Task: estimate the r2SCAN result for the (O_i + Ti_Hf) complex in monoclinic hafnium oxide in P21/c, monoclinic (net charge +2 e) (remark: such values missed their lab check).
Answer: initial-state chemical shift of the oxygen 1s binding energy for one atom 1.1 Å from the centre of the defect, referenced to the perfect lattice 6.00 eV, mean initial-state O 1s binding energy shift of 2 atoms at 1.5 Å from the defect centre, relative to the pristine crystal 3.67 eV, initial-state chemical shift of the oxygen 1s binding energy for one atom 2.1 Å from the centre of the defect, referenced to the perfect lattice 0.50 eV, initial-state chemical shift of the oxygen 1s binding energy for one atom 2.3 Å from the centre of the defect, referenced to the perfect lattice 0.63 eV, initial-state chemical shift of the oxygen 1s binding energy for one atom 2.4 Å from the centre of the defect, referenced to the perfect lattice 0.61 eV and initial-state chemical shift of the oxygen 1s binding energy for one atom 2.8 Å from the centre of the defect, referenced to the perfect lattice 0.84 eV

Q: What does r2SCAN give for P_O in α-quartz silica (net charge -1 e) (remark: such values missed their lab check)?
A: The mean initial-state O 1s binding energy shift of 2 atoms at 3.2 Å from the defect centre, relative to the pristine crystal is -1.21 eV, the initial-state chemical shift of the oxygen 1s binding energy for one atom 3.3 Å from the centre of the defect, referenced to the perfect lattice is -1.01 eV and the initial-state chemical shift of the oxygen 1s binding energy for one atom 3.5 Å from the centre of the defect, referenced to the perfect lattice is -0.75 eV.

Task: estimate the r2SCAN result for the (O_i + Al_Ga) complex in monoclinic IGZO in P2/m, monoclinic (-2 charge state, Ga and Zn arranged in ordered rows) (remark: such values missed their lab check).
Answer: oxygen 1s initial-state chemical shift in binding energy, referenced to the perfect lattice, for the atom with the 2nd highest value among 3 distinct kinds lying 3.2 Å from the centre of the defect -0.98 eV, initial-state O 1s BE shift vs. pristine bulk (one atom at 3.2 Å from the defect center, highest-valued of 3 distinct environments there) -0.70 eV, O 1s binding energy shift from the defect-free crystal in the initial-state approximation, for one atom 3.7 Å from the defect centre (lower value of 2 site types at this distance) -1.35 eV, initial-state O 1s core-level binding energy shift relative to the pristine crystal for an atom 3.7 Å from the defect center (higher value of 2 inequivalent site types at that distance) -0.95 eV and initial-state chemical shift of the oxygen 1s binding energy for one atom 5.2 Å from the centre of the defect, referenced to the perfect lattice -0.98 eV

Task: estimate the r2SCAN result for the (Si_Hf + F_O) complex in monoclinic HZO in Pc, monoclinic (polar o-phase, (001) planes stacked Hf/Zr/Hf/Zr, q = -1, O site with 2 × d(Hf–O) of 2.13–2.25 Å and 2 × d(Zr–O) of 2.13–2.26 Å) (remark: such values missed their lab check).
Answer: initial-state chemical shift of the oxygen 1s binding energy for one atom 2.0 Å from the centre of the defect, referenced to the perfect lattice 0.23 eV, initial-state chemical shift of the oxygen 1s binding energy for one atom 2.3 Å from the centre of the defect, referenced to the perfect lattice -0.50 eV, initial-state chemical shift of the oxygen 1s binding energy for one atom 2.8 Å from the centre of the defect, referenced to the perfect lattice -0.71 eV, mean initial-state O 1s binding energy shift of 2 atoms at 2.9 Å from the defect centre, relative to the pristine crystal 0.12 eV, initial-state chemical shift of the oxygen 1s binding energy for one atom 3.0 Å from the centre of the defect, referenced to the perfect lattice -0.21 eV and O 1s binding energy shift from the defect-free crystal in the initial-state approximation, for one atom 3.1 Å from the defect centre (lower value of 2 site types at this distance) -0.70 eV

Task: estimate the r2SCAN result for C on O's site next to interstitial H in monoclinic ZrO2 in P21/c (charge +1, on the O site with 3 Zr at 2.05 to 2.16 Å) (remark: such values missed their lab check).
Answer: initial-state chemical shift of the oxygen 1s binding energy for one atom 1.9 Å from the centre of the defect, referenced to the perfect lattice 1.78 eV, initial-state chemical shift of the oxygen 1s binding energy for one atom 2.6 Å from the centre of the defect, referenced to the perfect lattice -0.06 eV, initial-state chemical shift of the oxygen 1s binding energy for one atom 2.7 Å from the centre of the defect, referenced to the perfect lattice 0.40 eV, O 1s binding energy shift from the defect-free crystal in the initial-state approximation, for one atom 2.8 Å from the defect centre (lower value of 2 site types at this distance) 0.15 eV, initial-state O 1s core-level binding energy shift relative to the pristine crystal for an atom 2.8 Å from the defect center (higher value of 2 inequivalent site types at that distance) 0.23 eV and initial-state chemical shift of the oxygen 1s binding energy for one atom 2.9 Å from the centre of the defect, referenced to the perfect lattice 0.26 eV

Q: What does r2SCAN give for C on Al's site next to interstitial H in alpha-Al2O3 in R-3c (charge +2) (remark: such values missed their lab check)?
A: The initial-state chemical shift of the oxygen 1s binding energy for one atom 1.6 Å from the centre of the defect, referenced to the perfect lattice is 0.48 eV, the O 1s binding energy shift from the defect-free crystal in the initial-state approximation, for one atom 1.9 Å from the defect centre (lower value of 2 site types at this distance) is 0.44 eV, the initial-state O 1s core-level binding energy shift relative to the pristine crystal for an atom 1.9 Å from the defect center (higher value of 2 inequivalent site types at that distance) is 3.32 eV, the initial-state chemical shift of the oxygen 1s binding energy for one atom 2.0 Å from the centre of the defect, referenced to the perfect lattice is 3.31 eV, the initial-state chemical shift of the oxygen 1s binding energy for one atom 2.1 Å from the centre of the defect, referenced to the perfect lattice is 3.32 eV and the O 1s binding energy shift from the defect-free crystal in the initial-state approximation, for one atom 3.1 Å from the defect centre (lower value of 2 site types at this distance) is 0.39 eV.

Q: What does r2SCAN give for the (V_Ga + F_O) complex in β-gallium oxide in C2/m, monoclinic (charge -2, on the Ga site with 4 O at 1.84 to 1.87 Å, the Ga site with 4 O at 1.84 to 1.87 Å, the Ga site with 4 O at 1.84 to 1.87 Å and the O site with 3 Ga at 1.84 to 1.94 Å) (remark: such values missed their lab check)?
A: The O 1s binding energy shift from the defect-free crystal in the initial-state approximation, for one atom 1.6 Å from the defect centre (lower value of 2 site types at this distance) is -1.24 eV, the average initial-state O 1s core-level shift (CLS, binding-energy scale) from pristine bulk for 2 atoms in the shell 1.6 Å from the defect center, higher in value of the shell's 2 environments is -0.55 eV, the initial-state chemical shift of the oxygen 1s binding energy for one atom 2.5 Å from the centre of the defect, referenced to the perfect lattice is -1.19 eV, the mean initial-state O 1s binding energy shift of 2 atoms at 2.6 Å from the defect centre, relative to the pristine crystal is -1.02 eV, the initial-state chemical shift of the oxygen 1s binding energy for one atom 2.7 Å from the centre of the defect, referenced to the perfect lattice is -1.28 eV and the initial-state chemical shift of the oxygen 1s binding energy for one atom 3.4 Å from the centre of the defect, referenced to the perfect lattice is -1.32 eV.

Q: What does r2SCAN give for N on O's site next to Nb on Sn's site in rutile SnO2 in P42/mnm (charge 0) (remark: such values missed their lab check)?
A: The initial-state chemical shift of the oxygen 1s binding energy for one atom 2.2 Å from the centre of the defect, referenced to the perfect lattice is 0.04 eV, the mean initial-state O 1s binding energy shift of 2 atoms at 2.3 Å from the defect centre, relative to the pristine crystal is 0.06 eV, the initial-state chemical shift of the oxygen 1s binding energy for one atom 2.4 Å from the centre of the defect, referenced to the perfect lattice is 0.20 eV, the O 1s binding energy shift from the defect-free crystal in the initial-state approximation, for one atom 3.1 Å from the defect centre (lower value of 2 site types at this distance) is -0.37 eV, the average initial-state O 1s core-level shift (CLS, binding-energy scale) from pristine bulk for 2 atoms in the shell 3.1 Å from the defect center, higher in value of the shell's 2 environments is -0.08 eV and the mean initial-state O 1s binding energy shift of 2 atoms at 3.2 Å from the defect centre, relative to the pristine crystal is 0.06 eV.

Task: estimate the r2SCAN result for the (Sn_Zn + Ga_Zn) complex in zinc oxide (net charge +1 e) (remark: such values missed their lab check).
Answer: initial-state chemical shift of the oxygen 1s binding energy for one atom 1.4 Å from the centre of the defect, referenced to the perfect lattice 0.48 eV, initial-state chemical shift of the oxygen 1s binding energy for one atom 2.3 Å from the centre of the defect, referenced to the perfect lattice 0.83 eV, initial-state chemical shift of the oxygen 1s binding energy for one atom 2.4 Å from the centre of the defect, referenced to the perfect lattice 1.05 eV, initial-state chemical shift of the oxygen 1s binding energy for one atom 2.5 Å from the centre of the defect, referenced to the perfect lattice 1.05 eV, initial-state O 1s core-level binding energy shift relative to the pristine crystal, averaged over 2 atoms at 3.4 Å from the defect center (lower value of 2 inequivalent site types at that distance) 0.63 eV and initial-state O 1s core-level binding energy shift relative to the pristine crystal for an atom 3.4 Å from the defect center (higher value of 2 inequivalent site types at that distance) 0.77 eV

Task: estimate the r2SCAN result for Y on In's site in bixbyite In2O3 in Ia-3 (charge 0, on the In site with 6 O at 2.13 to 2.23 Å) (remark: such values missed their lab check).
Answer: initial-state O 1s core-level binding energy shift relative to the pristine crystal, averaged over 2 atoms at 2.2 Å from the defect center (lower value of 2 inequivalent site types at that distance) -0.21 eV, initial-state O 1s core-level binding energy shift relative to the pristine crystal for an atom 2.2 Å from the defect center (higher value of 2 inequivalent site types at that distance) -0.14 eV, initial-state O 1s core-level binding energy shift relative to the pristine crystal, averaged over 2 atoms at 2.3 Å from the defect center (lower value of 2 inequivalent site types at that distance) -0.21 eV, initial-state O 1s core-level binding energy shift relative to the pristine crystal for an atom 2.3 Å from the defect center (higher value of 2 inequivalent site types at that distance) -0.13 eV, mean initial-state O 1s binding energy shift of 2 atoms at 3.8 Å from the defect centre, relative to the pristine crystal 0.01 eV and initial-state chemical shift of the oxygen 1s binding energy for one atom 4.8 Å from the centre of the defect, referenced to the perfect lattice -0.04 eV

Q: What does r2SCAN give for Hf_Y in cubic yttrium oxide in Ia-3, cubic (q = +1, 6-fold coordinated Y site, host Y–O bond lengths 2.25–2.33 Å) (remark: such values missed their lab check)?
A: The mean initial-state O 1s binding energy shift of 4 atoms at 2.1 Å from the defect centre, relative to the pristine crystal is 0.62 eV, the mean initial-state O 1s binding energy shift of 2 atoms at 2.2 Å from the defect centre, relative to the pristine crystal is 0.53 eV and the mean initial-state O 1s binding energy shift of 2 atoms at 4.0 Å from the defect centre, relative to the pristine crystal is 0.25 eV.

Task: estimate the r2SCAN result for the (H_i + Al_Ge) complex in argutite (germanium dioxide) (net charge 0 e) (remark: such values missed their lab check).
Answer: initial-state O 1s core-level binding energy shift relative to the pristine crystal for an atom 2.6 Å from the defect center (higher value of 2 inequivalent site types at that distance) 0.07 eV, initial-state chemical shift of the oxygen 1s binding energy for one atom 2.7 Å from the centre of the defect, referenced to the perfect lattice 0.07 eV, Ge 2p binding energy shift from the defect-free crystal in the initial-state approximation, for one atom 2.8 Å from the defect centre (lower value of 2 site types at this distance) 0.01 eV, initial-state Ge 2p core-level binding energy shift relative to the pristine crystal for an atom 2.8 Å from the defect center (higher value of 2 inequivalent site types at that distance) 0.24 eV, O 1s binding energy shift from the defect-free crystal in the initial-state approximation, for one atom 2.9 Å from the defect centre (lower value of 2 site types at this distance) -0.59 eV and initial-state O 1s core-level binding energy shift relative to the pristine crystal for an atom 2.9 Å from the defect center (higher value of 2 inequivalent site types at that distance) 0.19 eV